1. Ba3GeSn2O9 [P-3m1], on the lattice of Ba3PbSn2O9: DFT-PBEsol density of states within about 0.4 eV of the Fermi level 0.308 states/eV per atom
2. Mg2CdTi3Ru3Ir3 [Imm2]: AM05 density of states within about 0.4 eV of the Fermi level 0.745 states/eV per atom
3. Hf2ZrTi3Nb3Ga3 [Cmm2]: DFT-PBEsol density of states within about 0.4 eV of the Fermi level 1.032 states/eV per atom, shear modulus (Hill average) 44.81 GPa, Young's modulus (Hill average) 120.6 GPa, highest zone-centre vibration of the computed cell 243.9 cm⁻¹, energy of mixing from HfTiNbGa and ZrTiNbGa in the P4mm structure 0.223 meV/atom, Poisson's ratio (Hill average) 0.346
4. Sn2SiGe2 [R3m]: DFT-HSE06 density of states within about 0.4 eV of the Fermi level 0.035 states/eV per atom, energy of mixing from Sn2Si3 and Sn2Ge3 in the R3m structure 3.412 meV/atom
5. Sr5CaAg4Zn2 [C2/m], at 4 GPa: DFT-HSE06 density of states within about 0.4 eV of the Fermi level 0.643 states/eV per atom
6. V4Cr3Fe [C2]: DFT (LDA) density of states within about 0.4 eV of the Fermi level 0.782 states/eV per atom
7. TiSnS2Se2 [Imm2]: DFT-r2SCAN density of states within about 0.4 eV of the Fermi level 0.167 states/eV per atom
8. Pt2Cu2AsPS4 [Cm]: DFT-PBEsol density of states within about 0.4 eV of the Fermi level 0.171 states/eV per atom, highest zone-centre vibration of the computed cell 433.1 cm⁻¹, energy of mixing from PtCuPS2 and PtCuAsS2 in the Cmc21 structure 4.225 meV/atom
9. ZrVSn [P4/nmm]: DFT-r2SCAN density of states within about 0.4 eV of the Fermi level 0.548 states/eV per atom
10. HfZr7Si4 [Amm2]: SCAN density of states within about 0.4 eV of the Fermi level 0.504 states/eV per atom
11. Ba4Sc4As3P [I4mm]: MS-PBEl density of states within about 0.4 eV of the Fermi level 0.906 states/eV per atom
12. titanium nitride [P6_3/mmc]: r²SCAN+SOC density of states within about 0.4 eV of the Fermi level 0.439 states/eV per atom
13. Fe4GaZn [P-1]: DFT-HSE06 density of states within about 0.4 eV of the Fermi level 0.313 states/eV per atom, spin polarisation near the Fermi level -25.90 %, largest spin moment on one atom 2.997 μB
14. Cu3AuAg8 [C2/m]: DFT-PBEsol density of states within about 0.4 eV of the Fermi level 0.260 states/eV per atom, highest zone-centre vibration of the computed cell 197.3 cm⁻¹
15. Y2ScRh3Ni3In3 [Imm2]: vdW-DF3-opt1 density of states within about 0.4 eV of the Fermi level 0.662 states/eV per atom
16. La2Rh2Au [P2/m]: HISS density of states within about 0.4 eV of the Fermi level 0.431 states/eV per atom
17. TaNi2 [I4/mmm]: r²SCAN+rVV10 density of states within about 0.4 eV of the Fermi level 0.421 states/eV per atom
18. Ca2PdPt3 [R-3m]: DFT-r2SCAN density of states within about 0.4 eV of the Fermi level 0.540 states/eV per atom, shear modulus (Hill average) 56.97 GPa, Young's modulus (Hill average) 150.1 GPa, highest zone-centre vibration of the computed cell 237.6 cm⁻¹, Poisson's ratio (Hill average) 0.317, longitudinal speed of sound in a polycrystal 4.312 km/s
19. InBi2Te [P-1]: DFT-HSE06 density of states within about 0.4 eV of the Fermi level 0.235 states/eV per atom
20. HfTiSe4 [Pmn21], on the lattice of HfTiS4: DFT-r2SCAN density of states within about 0.4 eV of the Fermi level 0.254 states/eV per atom
21. IrSi2 [Pnnm]: DFT-r2SCAN density of states within about 0.4 eV of the Fermi level 0.315 states/eV per atom, highest zone-centre vibration of the computed cell 470.5 cm⁻¹
22. Ca2Rh3Pt2B4 [Fmmm]: BEEF-vdW density of states within about 0.4 eV of the Fermi level 0.316 states/eV per atom
23. Zr2InAs [Cm]: DFT-HSE06 density of states within about 0.4 eV of the Fermi level 0.401 states/eV per atom
24. NbW4MoC6 [P-6m2]: revTPSS density of states within about 0.4 eV of the Fermi level 0.277 states/eV per atom